Simulation summary

AlCr2VS6 in R3 by DFT (r2SCAN) -> magnitude of the V quadrupole coupling constant 8.81 MHz, max. NQR freq. (V) 1.89 MHz
Sc2TiNi4Ge4 in Immm by DFT (r2SCAN) -> magnitude of the Ti quadrupole coupling constant 2.07 MHz, max. NQR freq. (Ti) 0.441 MHz, principal EFG component Vzz at the Ni site -2.52 ×10²¹ V/m², Ni-site field-gradient asymmetry parameter 0.32, magnitude of the Ni quadrupole coupling constant 9.89 MHz, max. NQR freq. (Ni) 5.03 MHz